[LDA] (112̄0) Al₂As₃Ga₂P surface [#160], thickness t = 3.9 Å: ionization energy = 5.70 eV